## W5TiNi2 (P-4m2)
DFT-PBEsol results
formation energy: 0.0 eV per atom